Simulation summary

MnFe3S4 (space group P-42m) by rev-vdW-DF2+SOC → calculated energy band gap 0.00 eV
C34H54S2 (space group P-1) by vdW-DF3-opt1 → calculated energy band gap 2.65 eV
Pt3Mn4 (space group R3) by r²SCAN (remark: not the ground state) → theoretical density 12.56 g cm⁻³, average nearest-neighbor distance 2.704 Å, a 7.331 Å, c-axis length 6.863 Å, average of the 12 shortest interatomic distances from the Mn site 2.791 Å
EuAg2Si2 (space group I4/mmm), (110) in-plane biaxial strain of +1.6% by MS-PBEl → average DOS within approximately ±0.2 eV of the Fermi level 1.255 states/eV per atom, spin polarisation in the vicinity of the Fermi level 78.26 %, largest on-site spin moment 6.478 μB